DFT results

When MnLa2ZnO6 (R-3) is calculated with HSE06, the max. atomic spin moment m_s is 2.727 μ_B.
We ran PBEsol on Sn2IrRhBa (I-4m2) and found that its V/N is 23.3 Å3/atom.